Simulation summary

MnRu3 (space group Pmmn), on the lattice of MnFe3 by GGA-PBEsol (remark: doubtful) => density of electronic states g(E) within roughly 0.2 eV on either side of the Fermi level 0.683 states/eV per atom
TiPd2O6 (space group P-31m) by vdW-DF (remark: doubtful) => hole eff. mass (directional harmonic avg.) 1.121 m0
AgBC4N4 (space group P-43m), (001) biaxial strain, ε = -0.8% by r²SCAN => onset of the high-absorption region (α ≥ 10/μm) 4.570 eV, optical reflectance for 589 nm light 6.597 %, refractive index at a wavelength of 589 nm 1.691, optical extinction coefficient at a wavelength of 589 nm 0.000, refractive index at a wavelength of 193 nm 1.593, optical extinction coefficient at a wavelength of 193 nm 0.006
PbGe3 (space group P-4m2) by PET-OMat-S (machine-learned potential) => V/N 28.5 A^3/atom